First-principles data

niobium tungsten boride (Nb₂WB₆) in R-3m, #166 by optB88-vdW (remark: doubtful: the cell and its end members may not have kept one structure) → enthalpy of mixing ΔH_mix from the P6/mmm end members NbB₂ and WB₂ -3.737 meV atom⁻¹